First-principles data

crystal & space group & system & functional & remark & result \\
\hline
Co5Cu & Cmmm & +2.25% (100) biaxial strain & HSE03 & doubtful: the cells may be in different spin or electronic states, so their differences needn't come from the stated change & density of states within about 0.2 eV of the Fermi level 0.389 states/eV per atom; spin polarisation near the Fermi level -47.44 %; largest spin moment on one atom 2.111 μB \\
ZrPtSe3Te & Cm & at 1 GPa & rev-vdW-DF2 & - & density of states within about 0.2 eV of the Fermi level 0.279 states/eV per atom \\
CaInPtSn & Cmc21 & 2 GPa & HSE06 hybrid DFT & - & density of states within about 0.2 eV of the Fermi level 0.237 states/eV per atom \\
IrMoNi & P21/m & - & HSEsol & - & density of states within about 0.2 eV of the Fermi level 0.536 states/eV per atom \\
BIr4 & R-3m & at the lattice parameters of Pt4B & SCAN+rVV10 & - & density of states within about 0.2 eV of the Fermi level 0.883 states/eV per atom \\
Ru5Si4Zr & P4/mmm & applied [001]–[100] shear of +1.12% & DFT-LDA & - & density of states within about 0.2 eV of the Fermi level 0.445 states/eV per atom \\
In3Pd2 & P-3m1 & +2.4% biaxial strain parallel to (0001), zero out-of-plane strain & WC+SOC & - & density of states within about 0.2 eV of the Fermi level 0.328 states/eV per atom \\
FeB & P-6m2 & +1.5% uniaxial strain along [1-100] & DFT-LDA & - & density of states within about 0.2 eV of the Fermi level 0.445 states/eV per atom; mean Fermi velocity 3.619 10⁵ m/s; energy relative to the unstrained cell 2.116 meV/atom; uniaxial stress, positive in tension 5.814 GPa \\
NaDyO2 & R-3m & - & r2SCAN meta-GGA & doubtful: the average over energy may be far from the value at the Fermi level itself, and can even change the other way & density of states within about 0.2 eV of the Fermi level 1.022 states/eV per atom \\
AgCoLa2 & R-3m & - & MVS & - & density of states within about 0.2 eV of the Fermi level 0.484 states/eV per atom \\
TiCu2Al & Fm-3m & +2.4% biaxial strain in the (111) plane & SCAN & - & density of states within about 0.2 eV of the Fermi level 0.412 states/eV per atom; mean Fermi velocity 5.231 10⁵ m/s \\
Cs2O6RbRh & Fm-3m & +2% (001) biaxial strain & DFT (PBEsol) & doubtful: the average over energy may be far from the value at the Fermi level itself, and can even change the other way & density of states within about 0.2 eV of the Fermi level 1.452 states/eV per atom \\
PdScSn & P-62m & - & DFT (PBEsol) & - & density of states within about 0.2 eV of the Fermi level 0.349 states/eV per atom \\
Ti2Te3 & R-3 & - & optB86b-vdW & - & density of states within about 0.2 eV of the Fermi level 0.689 states/eV per atom \\
InN2PbTi4 & P-6m2 & at the lattice parameters of Ti4InGeN2 & optB88-vdW & - & density of states within about 0.2 eV of the Fermi level 0.683 states/eV per atom \\
AlB2-type niobium diboride & P6/mmm & +2.4% (10-10) biaxial strain & HSE12s & - & density of states within about 0.2 eV of the Fermi level 0.309 states/eV per atom; mean Fermi velocity 9.424 10⁵ m/s \\
B2 iron monosilicide & - & - & vdW-DF3-opt2 & doubtful: the k-mesh, or the interpolation on it, may be too coarse & density of states within about 0.2 eV of the Fermi level 0.369 states/eV per atom; mean Fermi velocity 1.722 10⁵ m/s \\
Ag5In2Sn & I4/mmm & - & MS-B86bl & - & density of states within about 0.2 eV of the Fermi level 0.316 states/eV per atom \\
AsFe3 & Pm-3n & - & r2SCAN meta-GGA & - & density of states within about 0.2 eV of the Fermi level 0.563 states/eV per atom; spin polarisation near the Fermi level -35.54 %; shear modulus (Hill average) 67.05 GPa; Young's modulus (Hill average) 173.4 GPa; largest spin moment on one atom 2.764 μB; energy relative to the Pm-3m structure 27.57 meV/atom \\
MoTi2V3 & R-3m & - & DFT-LDA & - & density of states within about 0.2 eV of the Fermi level 1.518 states/eV per atom \\
CCrHf4N4 & I4mm & - & LAK & - & density of states within about 0.2 eV of the Fermi level 0.236 states/eV per atom; spin polarisation near the Fermi level 10.67 %; largest spin moment on one atom 3.151 μB \\
Al2Co2FeIrTi2 & P-4m2 & - & r2SCAN meta-GGA & doubtful & density of states within about 0.2 eV of the Fermi level 0.233 states/eV per atom; spin polarisation near the Fermi level 98.32 %; shear modulus (Hill average) 118.4 GPa; Young's modulus (Hill average) 290.6 GPa; elastic constant C11 349.2 GPa; elastic constant C12 65.78 GPa \\
Ti2ZnGa & P4/mmm & +1.2% biaxial strain in the (001) plane & HSE06 hybrid DFT & - & density of states within about 0.2 eV of the Fermi level 0.482 states/eV per atom \\
Cr2N5Ti2V & R3m & - & r2SCAN meta-GGA & doubtful & density of states within about 0.2 eV of the Fermi level 0.413 states/eV per atom; spin polarisation near the Fermi level -37.37 %; largest spin moment on one atom 2.583 μB \\